Simulation summary

## Co1 Nb8(100) (No. 139), film thickness 9.6 Å
r²SCAN results
remark: doubtful: the cells may be in different spin or electronic states, so their differences needn't come from the stated change
surface formation energy: 2.49 J/m^2

## Al1 Au2 Zr1(110) (No. 225), film thickness 4.6 Å
SevenNet-l3i5 (machine-learned potential) results
surface formation energy: 1.07 J/m^2

## Ba1 Ni2 Sb1 Sn1(100) (No. 129), film thickness 4.5 Å
GGA-PBEsol results
surface formation energy: 0.79 J/m^2

## Cl3 Hg1 Tl1(001) (No. 62), film thickness 13.9 Å
MS1 results
remark: doubtful: it includes the strain energy of another functional's geometry
surface formation energy: 0.06 J/m^2

## Au1 Ca3 Ge2 Sn3(10-10) (No. 189), film thickness 6.5 Å
r²SCAN results
surface formation energy: 0.57 J/m^2

## As2 Co1 Cr1(100) (No. 31), film thickness 5.2 Å
DFT-LDA results
remark: doubtful: it includes the strain energy of another functional's geometry
surface formation energy: 1.59 J/m^2

## Ta6W5Mo (Immm), (010) surface, 13.6 Å film
PET-OMAD-S (machine-learned potential) results
surface formation energy: 3.08 J/m^2

## C1 Ga1 Ti3(100) (No. 127), film thickness 11.6 Å
GGA-PBEsol results
surface formation energy: 2.49 J/m^2

## Ga7Al3 (C2/m), (110) surface, 3.8 Å film
HSE results
remark: doubtful: it includes the strain energy of another functional's geometry
surface formation energy: 0.71 J/m^2

## Cl1 Li1(10-10) (No. 194), film thickness 12.3 Å
PET-OMat-S+D3(BJ) (machine-learned potential) results
surface formation energy: 0.48 J/m^2

## C4 Nb1 Ta4(001) (No. 87), film thickness 8.9 Å
PET-OMat-S (machine-learned potential) results
surface formation energy: 1.67 J/m^2

## Al1 In1 Sc1(11-20) (No. 187), film thickness 11.6 Å
N12 results
surface formation energy: 1.14 J/m^2